Simulation summary

GGA-PBEsol predicts that hexagonal Ti₂RuMoN₄ (P6̄m2, hexagonal) (lattice parameters set to Ti₂NbMoN₄ values) has a computed band gap of 0.0 eV.

r2SCAN-L predicts that trigonal HfPtS₂Se₂ (P3m1, trigonal) has a computed band gap of 0.7 eV.

r2SCAN+rVV10 predicts that HfZr2Pt3Sn3 (Amm2) (on the lattice of HfZr2Pt3Zn3) has a computed band gap of 0.0 eV.

HSE06+D3(BJ) gives hexagonal WTaS₂Se₂ (P6̄m2, hexagonal) a computed band gap of 0.0 eV.

WC gives hexagonal Hf₃CN₂ (P6̄2m, hexagonal) a computed band gap of 0.0 eV.

HSE06+D3(BJ) gives rhombohedral MgAcGeBr (R3̄m, rhombohedral) a computed band gap of 1.3 eV.

HSE gives hexagonal BaCu (P6₃/mmc, hexagonal) a computed band gap of 0.0 eV.

HSE predicts that monoclinic ordered Ga₀.₄Al₀.₆Sb (C2, monoclinic) has a computed band gap of 1.5 eV.

GW (G0W0 from HSE06) predicts that rhombohedral CsRbSn₂O₃ (R3̄m, rhombohedral) (at 6 gigapascals) has a computed band gap of 1.7 eV.

rMS-RPBEl predicts that Mn6ZnGaSn4 (P6/mmm) has a computed band gap of 0.0 eV.

LDA predicts that triclinic In₂Al₃GaP₆ (P1, triclinic) has a computed band gap of 1.5 eV.

PBEsol+SOC predicts that In3AlAs3Sb (R3m) (remark: doubtful: so small a gap may close between the k-points) has a computed band gap of 0.0 eV.

r2SCAN+D3(BJ) gives tetragonal Ti₂NbTe₂ (I4/mmm, tetragonal) (lattice parameters set to Hf₂NbTe₂ values) a computed band gap of 0.0 eV.

GGA-PBEsol predicts that trigonal ordered Zn₀.₆₂₅Hg₀.₃₇₅S (P3m1, trigonal) has a computed band gap of 0.4 eV.

GGA-PBEsol predicts that tetragonal WAl (P4/mmm, tetragonal) has a computed band gap of 0.0 eV.

B1WC gives hexagonal KTlO₂ (P6₃/mmc, hexagonal) a computed band gap of 2.1 eV.

HSE predicts that orthorhombic LaLi₄In (Cmmm, orthorhombic) has a computed band gap of 0.0 eV.

HSE gives hexagonal PdAuO₂ (P6₃/mmc, hexagonal) a computed band gap of 0.0 eV.

HSEsol gives tetragonal Ta₅W (P4/mmm, tetragonal) a computed band gap of 0.0 eV.

r²SCAN gives monoclinic TiCu₂Al₃ (Pm, monoclinic) a computed band gap of 0.0 eV.

GGA-PBEsol predicts that hexagonal HfZrZn (P6₃/mmc, hexagonal) (lattice parameters set to HfZrAl values) has a computed band gap of 0.0 eV.

HSE gives monoclinic LaAuS₂ (P2₁/m, monoclinic) a computed band gap of 2.3 eV.

N12-SX predicts that cubic SrCaAuAs (F4̄3m, cubic) has a computed band gap of 0.6 eV.

r2SCAN-L predicts that Au3Al2 (I4/mmm) has a computed band gap of 0.0 eV.

rVV10 gives CsNO2 (Imm2) a computed band gap of 2.3 eV.

HSE predicts that orthorhombic Ga₃NP₂ (Imm2, orthorhombic) has a computed band gap of 1.2 eV.

GGA-PBEsol predicts that tetragonal LuCo₂Ge₂ (I4/mmm, tetragonal) (+1.5% [001] uniaxial strain) has a computed band gap of 0.0 eV.

HSE predicts that CaCuGa2Ge (I4mm) has a computed band gap of 0.0 eV.

HISS+SOC gives tetragonal HfTiN₂O (I4mm, tetragonal) a computed band gap of 2.8 eV.

mBEEF gives hexagonal dihafnium sulfide (P6₃/mmc, hexagonal) (+2.4% (101̄0) biaxial strain) a computed band gap of 0.0 eV.

GGA-PBEsol predicts that Rb2Na2TiSe4 (C222) has a computed band gap of 1.9 eV.

LDA predicts that hexagonal Ta₂Ru₂VN₅ (P6̄m2, hexagonal) has a computed band gap of 0.0 eV.